DFT results

LaNiSb in P63/mmc by PBE -> D_calc 7.37 g/cm3, decomposition energy ΔEd (compound minus competing phases) -25 meV/atom, E_coh per atom 4.77 eV atom⁻¹, electronic density of states at the Fermi level N(EF) 0.38 per eV per atom
LaMnRuGe₂ (lanthanum manganese ruthenium germanide) in P4/nmm by r2SCAN -> D_calc 7.54 g/cm3, decomposition energy ΔEd (compound minus competing phases) -13 meV/atom, E_coh per atom 4.95 eV atom⁻¹, electronic density of states at the Fermi level N(EF) 0.32 per eV per atom